DFT results

## MgPdAuZn5 (C2/m)
HSE results
formation energy: -0.31 eV atom⁻¹

## tetragonal Bi₈Mg₄CaBa₃ (I4mm)
LDA results
remark: doubtful: it includes the strain energy of another functional's geometry
formation energy: -0.68 eV atom⁻¹